Simulation summary

Crystal; Symmetry; Case; Functional; Density of states within about 0.4 eV of the Fermi level [states/eV per atom]
Al9Cu4Ni2; P-3m1, no. 164; at 10 GPa; WC; 0.220